First-principles data

At the r²SCAN + one-dimensional multiphonon theory with HSE06 coupling level, Ge at a substitutional site paired with a Si self-interstitial in elemental silicon-I (net spin 0 μB at charge +2 and 1 μB at charge +1) (remark: one charge is never the lowest (negative U); from an extrapolated curve; near or past the s-wave limit, so it only shows fast capture; such values missed their lab check badly, and real capture can be far faster) shows a σn (direct multiphonon, 300 K, q = +2) of 1.8e-13 cm². According to HSE06 + one-dimensional multiphonon theory, a Ta interstitial in wurtzite gallium(III) nitride (net spin 1 μB at charge +4 and 0 μB at charge +3, in a metastable form at charge +4) (remark: the same atoms are lower as another defect; an unsure charge correction; from an extrapolated curve; other routes probably dominate; such values missed their lab check badly, and real capture can be far faster) has a σn (direct multiphonon, 300 K, q = +4) of 4.1e-22 cm², a σn (direct multiphonon, 150 K, q = +4) of 2.3e-23 cm², a σn (direct multiphonon, 450 K, q = +4) of 8.5e-21 cm², a Cn (300 K, direct multiphonon capture, defect charge q = +4 before capture) of 1.1e-14 cm³/s and an Eσ for electron capture near 300 K, initial charge state q = +4 of 0.17 eV. According to HSE06 + one-dimensional multiphonon theory, Hf on Al's site next to interstitial H in α-Al2O3 (R-3c) (net spin 1 μB at charge +1 and 0 μB at charge 0) (remark: one charge is never the lowest (negative U); such values missed their lab check badly, and real capture can be far faster) has a direct multiphonon hole capture cross-section at room temperature, charge state 0 of 8e-18 cm², a direct multiphonon hole capture cross-section at 150 K, charge state 0 of 5.3e-18 cm², a direct multiphonon hole capture cross-section at 450 K, charge state 0 of 1.7e-17 cm², a direct multiphonon rate coefficient for hole capture at room temperature into the defect with initial charge q = 0 of 6.4e-11 cm³/s and a thermal activation energy of σp near 300 K, hole capture by the defect in charge state 0 of 0.04 eV. According to HSE06 + one-dimensional multiphonon theory, Hg incorporated on the Ti sublattice in rutile titania (P4₂/mnm) (net spin 1 μB at charge -1 and 0 μB at charge -2) (remark: one charge is never the lowest (negative U); depends on the cell's size; such values missed their lab check badly, and real capture can be far faster) has a σn (direct multiphonon, 300 K, q = -1) of 1.6e-23 cm², a σn (direct multiphonon, 150 K, q = -1) of 1.7e-24 cm², a σn (direct multiphonon, 450 K, q = -1) of 1.6e-22 cm², a Cn (300 K, direct multiphonon capture, defect charge q = -1 before capture) of 2e-16 cm³/s and an Eσ for electron capture near 300 K, initial charge state q = -1 of 0.13 eV. According to HISS + one-dimensional multiphonon theory with HSE06 coupling, antisite C on the Si sublattice paired with F incorporated on the C sublattice in 4H-carborundum (P6₃mc) (on the hexagonal site of Si and the quasi-cubic site of C, net spin 0 μB at charge +1 and 1 μB at charge 0) (remark: may be a broken-symmetry spin state; the carrier changes its orbital on the way; one vibration describes it poorly; from an extrapolated curve; such values missed their lab check badly, and real capture can be far faster) has a direct multiphonon hole capture cross-section at room temperature, charge state 0 of 1.2e-18 cm². According to DD-r²SCAN + one-dimensional multiphonon theory with HSE06 coupling, C incorporated on the O sublattice paired with a H interstitial in hafnium zirconate (HfZrO₄) (Pc) (on the O site with 2 Hf + 1 Zr neighbours at a mean 2.11 Å, net spin 1 μB at charge 0 and 0 μB at charge -1, in a metastable form at charge -1) (remark: one charge is never the lowest (negative U); depends on where the coupling is taken; such values missed their lab check badly, and real capture can be far faster) has a σn (direct multiphonon, 300 K, q = 0) of 1.2e-23 cm². According to DD-r²SCAN + one-dimensional multiphonon theory with HSE06 coupling, Ca on Hf's site next to a vacancy of O in monoclinic HfO2 (P21/c) (on the O site with 3 Hf neighbours at a mean 2.08 Å, net spin 0 μB at charge 0 and 1 μB at charge -1, in a metastable form at charge -1) (remark: from an extrapolated curve; such values missed their lab check badly, and real capture can be far faster) has a σn (direct multiphonon, 300 K, q = 0) of 4.3e-15 cm². At the r²SCAN + one-dimensional multiphonon theory with HSE06 coupling level, Sn incorporated on the In sublattice paired with a vacant In site in c-indium sesquioxide (on the In site with 6 O neighbours at a mean 2.18 Å and the In site with 6 O neighbours at a mean 2.19 Å, net spin 1 μB at charge +1 and 0 μB at charge 0) (remark: one charge is never the lowest (negative U); a lower electronic state was found; other routes probably dominate; such values missed their lab check badly, and real capture can be far faster) shows a σn (direct multiphonon, 300 K, q = +1) of 2.2e-18 cm². At the r²SCAN + one-dimensional multiphonon theory with HSE06 coupling level, P incorporated on the O sublattice in monoclinic gallia (on the O site with 3 Ga neighbours at a mean 1.91 Å, net spin 1 μB at charge 0 and 0 μB at charge -1) (remark: one charge is never the lowest (negative U); the host also self-traps holes; other routes probably dominate; such values missed their lab check badly, and real capture can be far faster) shows a direct multiphonon hole capture cross-section at room temperature, charge state -1 of 2.1e-16 cm². According to HISS + one-dimensional multiphonon theory with HSE06 coupling, vanadium incorporated on the Zr sublattice in monoclinic zirconium oxide (P2₁/c) (net spin 1 μB at charge +2 and 0 μB at charge +1) (remark: the same atoms are lower as another defect; the host also self-traps holes; such values missed their lab check badly, and real capture can be far faster) has a direct multiphonon hole capture cross-section at room temperature, charge state +1 of 5.5e-18 cm². According to r²SCAN + one-dimensional multiphonon theory with HSE06 coupling, a vacant O site in α-quartz germanium oxide (net spin 1 μB at charge +1 and 0 μB at charge 0, in a metastable form at charge 0) (remark: one charge is never the lowest (negative U); near or past the s-wave limit, so it only shows fast capture; such values missed their lab check badly, and real capture can be far faster) has a σn (direct multiphonon, 300 K, q = +1) of 1e-12 cm². According to HSE06 + one-dimensional multiphonon theory, C incorporated on the Si sublattice paired with Ge incorporated on the Si sublattice in low quartz (silicon dioxide) (net spin 1 μB at charge +1 and 0 μB at charge 0) (remark: one vibration describes it poorly; from an extrapolated curve; such values missed their lab check badly, and real capture can be far faster) has a direct multiphonon hole capture cross-section at room temperature, charge state 0 of 1.1e-22 cm², a direct multiphonon hole capture cross-section at 450 K, charge state 0 of 2.7e-20 cm², a direct multiphonon rate coefficient for hole capture at room temperature into the defect with initial charge q = 0 of 6.3e-16 cm³/s and a thermal activation energy of σp near 300 K, hole capture by the defect in charge state 0 of 0.42 eV. At the HSE06 + one-dimensional multiphonon theory level, antisite Zn on the Ga sublattice paired with a vacant Ga site in indium gallium zinc oxide (InGaZnO₄) (P2/m) (with its cations ordered, net spin 2 μB at charge 0 and 1 μB at charge -1) (remark: the carrier changes its orbital on the way; one vibration describes it poorly; from an extrapolated curve; such values missed their lab check badly, and real capture can be far faster) shows a direct multiphonon hole capture cross-section at room temperature, charge state -1 of 1.6e-14 cm², a direct multiphonon hole capture cross-section at 150 K, charge state -1 of 3.1e-14 cm², a direct multiphonon hole capture cross-section at 450 K, charge state -1 of 1.1e-14 cm², a direct multiphonon rate coefficient for hole capture at room temperature into the defect with initial charge q = -1 of 1.3e-07 cm³/s and a thermal activation energy of σp near 300 K, hole capture by the defect in charge state -1 of -0.03 eV. According to r²SCAN + one-dimensional multiphonon theory with HSE06 coupling, Al on Si's site next to interstitial H in β-Si3N4 (P63/m) (net spin 0 μB at charge 0 and 1 μB at charge -1, in a metastable form at charge -1) (remark: one charge is never the lowest (negative U); one charge would lose its carrier to a band; from an extrapolated curve; such values missed their lab check badly, and real capture can be far faster) has a σn (direct multiphonon, 300 K, q = 0) of 5e-20 cm². According to HSE06 + one-dimensional multiphonon theory, antisite Ga on the As sublattice in zinc-blende gallium(III) arsenide (net spin 0 μB at charge 0 and 1 μB at charge -1) (remark: the spin is unsure; from an extrapolated curve; such values missed their lab check badly, and real capture can be far faster) has a σn (direct multiphonon, 300 K, q = 0) of 7.5e-18 cm², a σn (direct multiphonon, 150 K, q = 0) of 1.5e-18 cm², a σn (direct multiphonon, 450 K, q = 0) of 1.2e-17 cm², a Cn (300 K, direct multiphonon capture, defect charge q = 0 before capture) of 3.5e-10 cm³/s and an Eσ for electron capture near 300 K, initial charge state q = 0 of 0.04 eV. According to HSE06 + one-dimensional multiphonon theory, Tc on Al's site in wurtzite AlN (P63mc) (net spin 4 μB at charge 0 and 5 μB at charge -1, in a metastable form at charge 0) (remark: such values missed their lab check badly, and real capture can be far faster) has a σn (direct multiphonon, 300 K, q = 0) of 7.2e-19 cm², a σn (direct multiphonon, 150 K, q = 0) of 3.4e-19 cm², a σn (direct multiphonon, 450 K, q = 0) of 1.9e-18 cm², a Cn (300 K, direct multiphonon capture, defect charge q = 0 before capture) of 1.5e-11 cm³/s and an Eσ for electron capture near 300 K, initial charge state q = 0 of 0.05 eV.